Computed values

Compound & Theory & Remark & ASR (area-specific resistance) [fΩ m²] & Average probability that an electron coming from the ($\bar{1}$ 1 0) grain is reflected [%] & Average probability that an electron coming from the (0 0 $\bar{1}$) grain is reflected [%] & Conductance per area from the Landauer formula [×10¹⁵ S/m²] \\
\hline
asymmetric 90.0° tilt grain boundary about [110], (-1 1 0)/(0 0 -1) in bcc Mo & PBEsol + Landauer transport & the same calculation in r2SCAN missed its lab check & 1.10 & 55.9 & 59.2 & 0.5228 \\